Simulation summary

Compound	Symmetry	System	Functional	Ballistic conductance per area (across the (0001) plane) [×10¹⁵ S/m²]	Ballistic conductance per area (across the (10-10) plane) [×10¹⁵ S/m²]	Ballistic conductance per area (across the (11-20) plane) [×10¹⁵ S/m²]	Ballistic conductance per area (across the (10-11) plane) [×10¹⁵ S/m²]
Y5Si3C	P63/mcm	r2SCAN structure	LAK	0.369	0.137	0.136	0.298